DFT results

AlNb3Ta2 (Cmmm) by r2SCAN -> formation enthalpy -0.11 eV per atom
Cs3Rb3Te2Se4 (P-62m) by r2SCAN+rVV10 -> formation enthalpy -1.09 eV per atom
Zn3PdTi2 (Cmmm) by r2SCAN -> formation enthalpy -0.34 eV per atom
ordered Ba1.5Sr0.5Sn (Ibam) by r2SCAN -> formation enthalpy -0.71 eV per atom
TiPdBi (I4/mmm) by r2SCAN -> formation enthalpy -0.40 eV per atom
Ga3Mn4V (P4/mmm) by r2SCAN -> formation enthalpy -0.22 eV per atom
HfZnCs2S4 (Fddd) by r2SCAN+rVV10 -> formation enthalpy -1.52 eV per atom
ZnFe8 (I4/mmm) by r2SCAN -> formation enthalpy 0.01 eV per atom
Sn7Mg12Sr2 (P-3) by r2SCAN -> formation enthalpy -0.36 eV per atom
InCu4Dy (F-43m) by r2SCAN -> formation enthalpy -0.32 eV per atom
ThMgK2Te4 (P2/m) by r2SCAN+rVV10 -> formation enthalpy -1.33 eV per atom
TlRhNpSe3 (Cmcm) by r2SCAN+rVV10 -> formation enthalpy -0.93 eV per atom
Y8AgGe5 (I-4) by r2SCAN -> formation enthalpy -0.84 eV per atom
Sc4PdAu2Zn (R-3m) by r2SCAN -> formation enthalpy -0.76 eV per atom
C16H10 (P21/c) by r2SCAN+rVV10 -> formation enthalpy 0.18 eV per atom
cesium manganese ferrocyanide (Cs2MnFe(CN)6) (Fm-3m) by r2SCAN -> formation enthalpy -0.28 eV per atom